clean Cu(111), HfCl4 adsorbed on a full inhibitor layer of 1-octanethiol (bound by OctSH → C8H17S* + ½ H2; 6.1 per nm²), less one molecule per cell,, 1.48 nm² cell / transition-state theory on optB88-vdW//r2SCAN+rVV10 (remark: not checked against measurements; with estimated vibrations) / Arrhenius activation energy for molecular desorption (250 °C) 0.65 eV / log10[k_des,mol (s⁻¹)] at 150 °C 8.7 / log10[k_des,mol (s⁻¹)] at 250 °C 10.2 / log10[k_des,mol (s⁻¹)] at 350 °C 11.2
amorphous HfO2 with 6.7 OH per 100 Å² of surface, H2O adsorbed on a full inhibitor layer of butanethiol (bound by BuSH + OH* → C4H9S* + H2O; 3.3 per nm²), 1.19 nm² cell / transition-state theory on optB88-vdW//r2SCAN+rVV10 (remark: r2SCAN+rVV10 missed its lab check on layers' densities and losses; one patch of a glass that a learned potential made) / Arrhenius activation energy for molecular desorption (250 °C) 0.48 eV / log10[k_des,mol (s⁻¹)] at 150 °C 10.4 / log10[k_des,mol (s⁻¹)] at 250 °C 11.5 / log10[k_des,mol (s⁻¹)] at 350 °C 12.3 / log10[k_des,mol (s⁻¹)] at 450 °C 12.8
fluorine-functionalized amorphous SiO2 at a coverage of 4.1 F/nm², Mo(CO)6 adsorbed, 1.45 nm² cell / transition-state theory on optB88-vdW//r2SCAN+rVV10 (remark: not checked against measurements; one patch of a glass that a learned potential made; the slab has a lower form) / Arrhenius activation energy for molecular desorption (250 °C) 0.72 eV / log10[k_des,mol (s⁻¹)] at 150 °C 8.6 / log10[k_des,mol (s⁻¹)] at 250 °C 10.2 / log10[k_des,mol (s⁻¹)] at 350 °C 11.3 / log10[k_des,mol (s⁻¹)] at 450 °C 12.1
a-Si3N4 surface bearing 4.3 NH2 groups and 4.3 NH groups per nm², bis(2,4-dimethylpentadienyl)ruthenium adsorbed, 1.16 nm² cell / transition-state theory on optB88-vdW//r2SCAN+rVV10 (remark: not checked against measurements; one patch of a glass that a learned potential made; the slab has a lower form) / Arrhenius activation energy for molecular desorption (250 °C) 0.91 eV / log10[k_des,mol (s⁻¹)] at 150 °C 6.8 / log10[k_des,mol (s⁻¹)] at 250 °C 8.9 / log10[k_des,mol (s⁻¹)] at 350 °C 10.3 / log10[k_des,mol (s⁻¹)] at 450 °C 11.3
amorphous Al2O3 with 7.2 OH per nm², 1-hexene adsorbed, 1.11 nm² cell / transition-state theory on rev-vdW-DF2//r2SCAN+rVV10 (remark: not checked against measurements; one patch of a glass that a learned potential made; the slab has a lower form) / Arrhenius activation energy for molecular desorption (250 °C) 0.58 eV / log10[k_des,mol (s⁻¹)] at 150 °C 9.9 / log10[k_des,mol (s⁻¹)] at 250 °C 11.3 / log10[k_des,mol (s⁻¹)] at 350 °C 12.2 / log10[k_des,mol (s⁻¹)] at 450 °C 12.8
clean Ru(0001), tetrakis(tert-butoxo)hafnium adsorbed on a full inhibitor layer of trimethoxy(propyl)silane (bound by Si(nPr)(OMe)3 → SiC6H15O3* + ½ H2; 1.9 per nm²), less one molecule per cell,, 1.57 nm² cell / transition-state theory on r2SCAN+rVV10 (remark: not checked against measurements; with estimated vibrations) / Arrhenius activation energy for molecular desorption (250 °C) 1.15 eV / log10 A (s⁻¹), molecular desorption, 250 °C 20.8 / log10[k_des,mol (s⁻¹)] at 150 °C 7.1 / log10[k_des,mol (s⁻¹)] at 250 °C 9.8 / log10[k_des,mol (s⁻¹)] at 350 °C 11.5
bare TiN(100) slab, MoO2Cl2 adsorbed on a full inhibitor layer of hexamethyldisilazane (bound by SiMe3(NHSiMe3) → Si2C6H18N* + ½ H2; 1.7 per nm²), 1.78 nm² cell / transition-state theory on optB88-vdW//r2SCAN+rVV10 (remark: not checked against measurements; its electronic state is in doubt; with estimated vibrations) / Arrhenius activation energy for molecular desorption (400 °C) 3.22 eV / log10[k_des,mol (s⁻¹)] at 250 °C -11.9 / log10[k_des,mol (s⁻¹)] at 400 °C -5.0 / log10[k_des,mol (s⁻¹)] at 550 °C -0.6
bare Mo(110), MoO2Cl2 adsorbed on a full inhibitor layer of CF3COOH (bound by CF3COOH → C2OF3* + O* + ½ H2; 3.9 per nm²), less one molecule per cell,, 1.54 nm² cell / transition-state theory on rev-vdW-DF2//r2SCAN+rVV10 (remark: not checked against measurements; with estimated vibrations) / Arrhenius activation energy for molecular desorption (400 °C) 1.76 eV / log10[k_des,mol (s⁻¹)] at 250 °C 1.2 / log10[k_des,mol (s⁻¹)] at 400 °C 5.0 / log10[k_des,mol (s⁻¹)] at 550 °C 7.4
clean W(110), MoCl5 adsorbed on a full inhibitor layer of HCOOH (bound by HCOOH → CHO2* + ½ H2; 7.4 per nm²), 1.48 nm² cell / transition-state theory on rev-vdW-DF2//r2SCAN+rVV10 (remark: not checked against measurements; with estimated vibrations) / Arrhenius activation energy for molecular desorption (400 °C) 1.54 eV / log10[k_des,mol (s⁻¹)] at 250 °C 2.8 / log10[k_des,mol (s⁻¹)] at 400 °C 6.1 / log10[k_des,mol (s⁻¹)] at 550 °C 8.2